[harmonic transition-state theory on rev-vdW-DF2] elementary step BHOC(CF3)(CHC(CF3)(O))* → BH* + hfac* over Rh(211), hfac: hexafluoroacetylacetonate (remark: this method missed its lab check on barriers; further bonds break past the saddle): log10 kf(200 °C) in s⁻¹ = 5.4, log10 kf(300 °C) in s⁻¹ = 6.7, log10 kf(400 °C) in s⁻¹ = 7.6, log10 of the backward rate constant in site⁻¹ s⁻¹ at 300 °C and unit coverages = 7.2